Simulation summary

TaNbN2 [#187], (11-20) slab, 7.4 Å film
functional: PBE
remark: doubtful: it includes the strain energy of another functional's geometry
surface energy per unit area: 2.83 J m-2

SrSnP, (100) film, about 9 Å thick (on the ordered crystal's own axes), with Ga for the outermost Sn
functional: r²SCAN
workfunction: 3.14 eV

Ag [Fm-3m], (111) surface, 4.8 Å film
functional: PBE+D3(BJ)
surface energy per unit area: 1.28 J m-2
experiment: Ag (Fm-3m): mean surface energy 1.14 J/m² (crystal-vapour)

Sn4Si4C5Ge3 [#6]
functional: PBEsol
ΔEf: 0.48 eV atom⁻¹

HfTiSi4 [#38]
functional: BLYP
remark: doubtful: it includes the strain energy of another functional's geometry
ΔEf: -0.25 eV atom⁻¹

Hf2TeSe3 [#164], sheet, 2 layers
functional: r²SCAN+rVV10
EA: 5.14 eV

Zn3Al5 [#10], gallium atom occupying a zinc lattice site (next to 8 Al and 4 Zn), 1 in 12
functional: PBEsol
remark: doubtful: the k-mesh, or the interpolation on it, may be too coarse
D(E) averaged from about 0.4 eV below to about 0.4 eV above EF: 0.335 states/eV per atom

CdHg3S4 [#215]
functional: PBEsol
HgS–CdS mixing energy (F-43m endmembers as reference): 3.011 meV per atom

Mg3ZnO4 [#221]
functional: PBE
mass per unit volume: 4.296 g cm⁻³
mean nearest-neighbour distance: 2.138 Å
lattice parameter a: 4.276 Å
average distance between Mg and its 6 nearest neighbours: 2.138 Å
average distance between Zn and its 6 nearest neighbours: 2.138 Å

Ga5P2As2Sb [R3m], (11-20) surface, 6.1 Å film
functional: PBE
surface energy per unit area: 0.56 J m-2

hexagonal Na3Bi [P63/mmc], neutral Na vacancy (11-fold site), 24-atom cell
functional: PBEsol+D3
remark: doubtful
net spin magnetic moment per cell: 0.320 μB
largest local spin magnetic moment μ_spin: 0.051 μB

Nb2Ru3Co3 [#115]
functional: PBEsol
lattice parameter a: 3.741 Å
cell parameter along the c axis: 7.408 Å

ZnCdAl4O8 [#216], neutral oxygen vacancy (next to 3 Al and 1 Cd), 28-atom cell, from the pure elements
functional: SevenNet-0 (machine-learned potential)
energy of formation: 5.26 eV

Sn3PtSe8 [#10], antimony atom occupying a tin lattice site (site 3 of 3), 1 in 6
functional: PBE+D3(BJ)
calculated energy separation between the highest filled and lowest empty states: 0.000 eV

beta-TaNO
functional: PBE
ΔEf: -1.91 eV atom⁻¹

MgZnSe2, (11-20) film, about 8 Å thick, with Te for the outermost Se
functional: HSE06@PBE
ionisation energy: 6.54 eV

BiPd [#194], (11-20) slab, 8.5 Å film
functional: PBEsol
workfunction: 4.38 eV

magnesium stannide [#189]
functional: AM05
D(E) averaged from about 0.2 eV below to about 0.2 eV above EF: 0.425 states/eV per atom

Pb2TeS [#123], (110) slab, 6.3 Å film
functional: PBEsol
EA: 3.61 eV

R8 germanium [#148], (11-20) slab, 12.5 Å film, hydrogen-capped
functional: PBE
EA: 4.10 eV

normal spinel magnesium gallate, neutral magnesium vacancy, 28-atom cell
functional: PBE
net spin magnetic moment per cell: 2 μB
largest local spin magnetic moment μ_spin: 0.394 μB

HfTi3, (0001) film, about 9 Å thick
functional: PBEsol
D(E) averaged from about 0.2 eV below to about 0.2 eV above EF: 1.556 states/eV per atom

α-zinc chloride
functional: PET-OMat-S (machine-learned potential)
ΔEf: -1.34 eV atom⁻¹
experiment: formation enthalpy -415.3 kJ/mol, or -1.435 eV/atom (α, 298 K)

α-germanium telluride
functional: PW91
calculated largest gap near EF: 0.562 eV
calculated energy separation between the highest filled and lowest empty states: 0.562 eV
experiment: optical gap 0.8 eV (crystalline, approximate absorption edge, probably Burstein-shifted above the true gap)